Simulation summary

Pd3CuAu4 in Cmmm | HSE06 hybrid DFT (remark: doubtful: it includes the strain energy of another functional's geometry) | enthalpy of mixing ΔH$_{mix}$ from the Cmmm end members Pd$_{3}$Cu$_{5}$ and Pd$_{3}$Au$_{5}$ -13.10 meV/atom